Calculated properties

| Formula | System | Functional | Remark | log₁₀ of the second-order rate constant (cm³ molecule⁻¹ s⁻¹) in the infinite-pressure limit at 100 °C | log₁₀ of the second-order rate constant (cm³ molecule⁻¹ s⁻¹) in the infinite-pressure limit at 200 °C | log₁₀ of the second-order rate constant (cm³ molecule⁻¹ s⁻¹) in the infinite-pressure limit at 300 °C | log₁₀ of the second-order rate constant (cm³ molecule⁻¹ s⁻¹) in the infinite-pressure limit at 400 °C |
|---|---|---|---|---|---|---|---|
| gas-phase protolysis Cu(P(CH3)3)Cp + HCOOH → Cu(P(CH3)3)(HCOO) + CpH | - | transition-state theory with Eckart tunneling on r²SCAN-D4//ωB97X-D3(BJ) | the same calculation in ωB97M-V missed its lab check on rates | -14.3 | -14.2 | -14.1 | -14.0 |
| gas-phase protolysis TaH3Cp2 + CH3OH → TaH3(CH3O)Cp + CpH | - | transition-state theory with Eckart tunneling on ωB97M-V//ωB97X-D3(BJ) | this method missed its lab check on rates | -33.3 | -29.2 | -26.5 | -24.5 |
| gas-phase protolysis Ni(EtCp)2 + HI → Ni(EtCp)I + EtCpH | EtCpH: 1-ethylcyclopentadiene | transition-state theory with Eckart tunneling on r²SCAN-D4//ωB97X-D3(BJ) | the same calculation in ωB97M-V missed its lab check on rates | -17.3 | -16.7 | -16.2 | -15.8 |
| gas-phase insertion reaction of SiF2 with W(CH3)6 giving W(SiF2CH3)(CH3)5 | - | transition-state theory with Eckart tunneling on ωB97M-V//ωB97X-D3(BJ) (ωB97X-V for some structures) | this method missed its lab check on rates; overstated, as the saddle lies below the reactants; may be far slower at low pressure | -15.5 | -15.4 | -15.3 | -15.2 |
| gas-phase addition reaction of MoOCl4 with HF giving Mo(OH)Cl4F | - | transition-state theory with Eckart tunneling on ωB97M-V//ωB97X-D3(BJ) | not checked against measurements; may be far slower at low pressure | -29.1 | -25.8 | -23.5 | -22.0 |
| gas-phase conversion of TaF4I to TaF3I2 via protonolysis by HI with release of HF | - | transition-state theory with Eckart tunneling on CCSD(T)//ωB97X-D3(BJ) | the same calculation in ωB97M-V missed its lab check on rates; its basis overbinds saddles with such heavy atoms, so the barrier is probably too low | -18.9 | -17.8 | -17.1 | -16.5 |
| gas-phase reaction MoO2(acac)2 + SiH(NH2)3 → MoH(O)2(acac) + Si(NH2)3(OC(CH3)(CHC(O)(CH3))) | second reactant: a molecular model of a hydride on nitride; surface modeled: silicon nitride; acac: acetylacetonate | transition-state theory with Eckart tunneling on ωB97M-V//ωB97X-D3(BJ) (ωB97X-V for some structures) | not checked against measurements; part of the path wasn't followed, so the barrier may be higher | -30.9 | -27.7 | -25.6 | -24.1 |
| gas-phase reaction RuCp2 + Si(NH2)(OSiH3)3 → Ru(NH2)Cp + Si(OSiH3)3(cyclo[CHCHCHCHCH]) | second reactant: a molecular model of an amino group on oxide; surface modeled: silicon oxynitride | transition-state theory with Eckart tunneling on ωB97M-V//ωB97X-D3(BJ) | not checked against measurements; another of the model's groups binds in the highest saddle, which may lie too low | -55.4 | -46.1 | -41.0 | -37.4 |
| gas-phase conversion of Hf(CH3O)2(NH2)2 to Hf(CH3O)(NH2)3 via protonolysis by NH3 with release of CH3OH | - | transition-state theory with Eckart tunneling on PW6B95-D3(BJ)//ωB97X-D3(BJ) | the same calculation in ωB97M-V missed its lab check on rates | -19.6 | -18.0 | -17.2 | -16.7 |
| the gas-phase protolysis Ti(CH3)(NH2)Cl2 + NH3 → Ti(CH3)(NH2)2Cl + HCl | - | transition-state theory with Eckart tunneling on PW6B95-D3(BJ)//ωB97X-D3(BJ) | the same calculation in ωB97M-V missed its lab check on rates | -23.1 | -21.0 | -19.7 | -18.7 |
| the gas-phase silylation CoCl2 + Si2H6 → Co(SiH3)Cl + SiH3Cl | - | transition-state theory with Eckart tunneling on PBE0-D3(BJ)//ωB97X-D3(BJ) | not checked against measurements | -22.7 | -20.7 | -19.4 | -18.4 |
| the gas-phase protolysis TiCpCl2F + HF → TiCpClF2 + HCl | - | transition-state theory with Eckart tunneling on r²SCAN-D4//ωB97X-D3(BJ) | the same calculation in ωB97M-V missed its lab check on rates | -15.5 | -15.1 | -14.8 | -14.6 |
| gas-phase ligand exchange Sc(MeCp)3 + Al(CH3)3 → Sc(MeCp)2(CH3) + Al(MeCp)(CH3)2 | - | transition-state theory with Eckart tunneling on ωB97M-V//ωB97X-D3(BJ) | not checked against measurements; overstated, as the saddle lies below the reactants | -16.2 | -16.1 | -15.9 | -15.8 |
| gas-phase oxidative addition Ru(Me-amd)2(CO) + Si2H6 → Ru(Me-amd)2(SiH3)2(CO) | Me-amd: N,N'-dimethylacetamidinate | transition-state theory with Eckart tunneling on PW6B95-D3(BJ)//ωB97X-D3(BJ) | the same calculation in ωB97M-V missed its lab check on rates; overstated, as the saddle lies below the reactants; may be far slower at low pressure | -12.5 | -13.1 | -13.4 | -13.6 |
| formation of RhHClF(CO)2 from RhCl(CO)2 and HF by gas-phase oxidative addition | - | transition-state theory with Eckart tunneling on CCSD(T)//ωB97X-D3(BJ) | the same calculation in ωB97M-V missed its lab check on rates; may be far slower at low pressure; its basis overbinds saddles with such heavy atoms, so the barrier is probably too low | -22.1 | -20.1 | -18.8 | -17.9 |
| gas-phase abstraction Mo((CH3)3CN)2Cl2 + SiCl3 → Mo((CH3)3CN)2Cl + SiCl4 | - | transition-state theory with Eckart tunneling on PBE0-D3(BJ)//ωB97X-D3(BJ) | not checked against measurements; overstated, as the saddle lies below the reactants | -15.4 | -15.6 | -15.6 | -15.7 |